Calculated properties

## wurtzite AlN [P63mc], Zr on Al's site next to a vacancy of N, charge -1, spin 1/2, about Cs symmetry, nucleus: Al with 4 N at 1.87 to 1.90 Å, 3.32 Å from the atom with the most spin, mean of 2 alike
PBEsol on HSE06 geometries results
quadrupole coupling eQVzz/h of ²⁷Al: 1.87 MHz
net spin on the atom (in its Voronoi cell): 0.002 electrons

## α-Al2O3 [R-3c], Hf on Al's site next to Hf on Al's site, charge 0, spin 1, about Ci symmetry, nucleus: Al with 6 O at 1.84 to 2.01 Å, 3.57 Å from the atom with the most spin, mean of 2 alike
r²SCAN on HSE06 geometries results
remark: the ground state is unsure
quadrupole coupling eQVzz/h of ²⁷Al: -4.63 MHz
net spin on the atom (in its Voronoi cell): 0.003 electrons